When RhH(CO)4 adsorbed on the Rh(111) surface precovered with 6.0 × 10^14 CO/cm² (slab cell with a surface area of 1.01 nm²) is calculated with RPBE//rev-vdW-DF2 (remark: the same calculation in rev-vdW-DF2 missed its lab check on clean surfaces; a ligand is bound by another atom than usual; an adsorbed state may be short-lived; it may split as it lands), the adsorption energy, with more negative values meaning stronger binding is -1.05 eV.